{"compound": "α-cristobalite SiO2(101) with 4.9 single silanols per nm²", "system": "reaction Ge-O-H* + InMe3 → Ge-O-InMe2* + CH4 (next cycle's ligand exchange; following O-H* + GeCl4 → O-GeCl3* + HCl and then O-GeCl3* + H2O → O-GeCl2(OH)* + HCl and then O-GeCl2(OH)* + H2O → O-GeCl(OH)2* + HCl and then O-GeCl(OH)2* + H2O → O-Ge(OH)3* + HCl; the grafted Ge is bonded to one O of the surface), 1.63 nm² cell", "method": "rev-vdW-DF2//r2SCAN+rVV10", "remark": "not checked against measurements", "pre-reaction adsorption energy (negative = energetically favorable) [eV]": -0.75, "overall reaction energy ΔE (isolated reactants → isolated products) [eV]": -1.56, "ΔE from infinitely separated reactants to infinitely separated products for the best of the sites tested [eV]": -1.74, "relative energy of the adsorbed product state before desorption (separated reactants = 0) [eV]": -1.67, "desorption energy of the gas-phase product [eV]": 0.12}
{"compound": "SiI2 on Si-terminated HfSi(210) (b < c < a setting)", "method": "detailed balance with unit sticking on RPBE//rev-vdW-DF2", "remark": "the same calculation in rev-vdW-DF2 missed its lab check on binding energies", "log10(k_des/s⁻¹) at 200 °C": -4.9, "log10(k_des/s⁻¹) at 300 °C": -1.1, "log10(k_des/s⁻¹) at 400 °C": 1.5}
{"compound": "rutile SnO2", "system": "N_O–Ga_Sn center, charge +4, C1 symmetry, local vibrational mode: the 3rd highest of 4 found about its light atoms", "method": "RPBE at r2SCAN's lattice", "remark": "its lab check passed, but had no case like this; may lie within the host's longitudinal optical band", "vibrational frequency in the harmonic approximation [cm-1]": 799}
{"compound": "diamond cubic Si", "space_group": "Fd-3m", "system": "interstitial B, charge +1", "method": "HSE06 (partly with r2SCAN force constants) + T-matrix", "remark": "not checked against measurements; from a small supercell, whose images affect the defect strongly", "lowest resonant phonon-scattering frequency, sharp or broad, from the scattering phase shifts [THz]": 6.1}
{"compound": "amorphous Ga-Zn oxide (Ga:Zn = 1:1)", "system": "O atom (bonded to 2 Ga and 1 Zn; 3.18 Å from the defect) at an O vacancy holding one H (charge +1; as H on metal; the missing O was bonded to 1 Ga and 3 Zn; nearest metals Zn at 1.7 Å, Zn at 2.0 Å, Ga at 2.1 Å, Zn at 2.9 Å and Ga at 3.4 Å)", "method": "HSE06 on r2SCAN geometries", "remark": "such values missed their lab check; a learned potential made the glass", "oxygen-17 quadrupolar coupling C_Q [MHz]": 5.56}
{"compound": "hexagonal Pd2Si", "space_group": "P-62m", "system": "Mo diffusion via vacancies, Pd-site substitutional–vacancy pair, vacancy also on the Pd site", "method": "r2SCAN meta-GGA", "remark": "not checked against measurements", "solute–vacancy binding energy (positive = attractive) [eV]": 0.15}
{"compound": "α-Al2O3", "system": "H_i–Zr_Al center, net charge -2, spin quantum number 1, approx. C3 local symmetry", "method": "DD-PBE0 on HSE06 geometries", "total spin population on the Al atoms [electrons]": 0.12, "total spin population on the H atoms [electrons]": 0.13, "total spin population on the O atoms [electrons]": 0.53, "total spin population on the Zr atoms [electrons]": 1.22}
{"compound": "zinc-blende BP", "space_group": "F-43m", "system": "interstitial K, in the growth that favours it most, with chemical potentials relative to the elements of -0.54 eV for K", "method": "r2SCAN with HSE06 band edges", "remark": "a lower state may be missing; not converged with the cell's size; not checked against measurements", "defect formation energy ΔH_D,q (q = +1, E_F = E_V) [eV]": 10.45, "formation energy ΔE_f with the Fermi level at the center of the bandgap [eV]": 11.43}
{"compound": "diamond-cubic Ge", "space_group": "Fd-3m", "system": "I on Ge's site, charge +1, no free-carrier scattering, 1e20 defects/cm³", "method": "PBEsol (partly with r2SCAN force constants) + T-matrix and Boltzmann transport", "remark": "the same calculation in r2SCAN missed its lab check on dopants that give free carriers; rough, as its electronic state depends on the k-points; the host's gap nearly or wholly closes in this functional; the force constants are rough", "κ_lat at 300 K with boundary scattering (L = 20 nm) [W/m·K]": 5.20, "κ_lat at 300 K with boundary scattering (L = 100 nm) [W/m·K]": 8.50, "κ_lat at 300 K with boundary scattering (L = 1000 nm) [W/m·K]": 12.4}
{"compound": "amorphous In-Ga-Zn-O (In:Ga:Zn = 2:1:3)", "system": "Zn atom (bonded to 4 O; 2.66 Å from the defect) at an O vacancy holding two H (charge 0; as two H on metals; the missing O was bonded to 4 In; nearest metals In at 2.2 Å, In at 2.3 Å, In at 2.4 Å, In at 2.8 Å and Zn at 3.0 Å)", "method": "r2SCAN meta-GGA", "remark": "such values missed their lab check; a learned potential made the glass; the sign means little, as η is near 1", "electric quadrupole interaction constant C_Q(⁶⁷Zn) [MHz]": -24.4, "η_Q": 0.93}
{"compound": "surface reaction H2O* + Br* → HBr* + OH* on the Si-terminated Mo5Si3(110) surface", "method": "rev-vdW-DF2", "remark": "not checked against measurements", "reaction energy at infinite separation of the adsorbed species [eV]": 0.94}
{"compound": "layered hexagonal (held flat) GaN with Li on 4.17% of the cation sites and P on 4.17% of the cation sites", "system": "stress-free, one quasi-random Ga44Li2P2N48 cell", "method": "r2SCAN+rVV10", "average effective coordination number of Ga": 3.6, "average bond length of Ga [Å]": 1.932, "average effective coordination number of Li": 3.5, "average bond length of Li [Å]": 1.986, "average effective coordination number of P": 3.3, "average bond length of P [Å]": 1.647}